BaRhSiN (space group No. 129) | DFT (r2SCAN) | energy of formation -1.11 eV/atom
Ca2SnGeSe4 (space group No. 10) | r2SCAN+rVV10 | energy of formation -1.25 eV/atom
Fe2GaO4 (space group No. 15) | r2SCAN+U | energy of formation -1.81 eV/atom
FeCo3 (space group No. 11) | DFT (r2SCAN) | energy of formation -0.07 eV/atom
Ca4Hg3Cd (space group R-3m) | DFT (r2SCAN) | energy of formation -0.55 eV/atom
C24H36N2O4S2 (space group P-1) | r2SCAN+rVV10 | energy of formation -0.19 eV/atom
CeAm3O8 (space group R-3m) | DFT (r2SCAN) | energy of formation -3.24 eV/atom
Rb2YScTe4 (space group No. 10) | r2SCAN+rVV10 | energy of formation -1.56 eV/atom
Nb2CuZn (space group No. 123) | DFT (r2SCAN) | energy of formation -0.01 eV/atom
Fr2LiBiBr6 (space group No. 225) | r2SCAN+rVV10 | energy of formation -1.54 eV/atom
VFeNi2 (space group No. 123) | DFT (r2SCAN) | energy of formation -0.15 eV/atom
C14H8N6O2 (space group No. 14) | r2SCAN+rVV10 | energy of formation 0.08 eV/atom
Sr2RhCu3Ga4 (space group No. 115) | DFT (r2SCAN) | energy of formation -0.41 eV/atom
BaSc4Si5O17 (space group No. 11) | DFT (r2SCAN) | energy of formation -3.41 eV/atom
Mn3V(PO4)4 (space group No. 6) | r2SCAN+U | energy of formation -2.37 eV/atom
Sr2YPdO6 (space group No. 14) | DFT (r2SCAN) | energy of formation -2.37 eV/atom
BaCu2HfSe4 (space group No. 23) | r2SCAN+rVV10 | energy of formation -1.14 eV/atom
Rb2Sc(IO3)6 (space group No. 148) | DFT (r2SCAN) | energy of formation -0.86 eV/atom
Ca10Al3Ti4Ta3Si10O50 (space group No. 2) | DFT (r2SCAN) | energy of formation -3.29 eV/atom
Cs2ReIBr5 (space group No. 107) | r2SCAN+rVV10 | energy of formation -1.21 eV/atom
TiTcFeSb (space group No. 216) | DFT (r2SCAN) | energy of formation -0.24 eV/atom
C11H11CuNO7 (space group No. 2) | r2SCAN+rVV10 | energy of formation -0.53 eV/atom
RbLuPo2 (space group No. 166) | r2SCAN+rVV10 | energy of formation -1.28 eV/atom
C30H24F8N4O8 (space group No. 2) | r2SCAN+rVV10 | energy of formation -0.48 eV/atom
LiMo2SbO8 (space group No. 15) | DFT (r2SCAN) | energy of formation -2.02 eV/atom
CaHfBi2 (space group R3m) | r2SCAN+rVV10 | energy of formation -0.58 eV/atom
RbBeInF4 (space group P21/m) | DFT (r2SCAN) | energy of formation -2.92 eV/atom
BaMg6Zn4 (space group No. 187) | DFT (r2SCAN) | energy of formation -0.14 eV/atom
TlBiMn2Cl8 (space group No. 2) | r2SCAN+U+rVV10 | energy of formation -1.33 eV/atom
cubic ErH3 | DFT (r2SCAN) | energy of formation -0.64 eV/atom; vs measured: ErH3 (P-3c1): formation enthalpy = -58 kcal/mol (298 K)
Rb6VP4 (space group P63mc) | r2SCAN+rVV10 | energy of formation -0.49 eV/atom
Ba3Pd2In9 (space group Immm) | DFT (r2SCAN) | energy of formation -0.55 eV/atom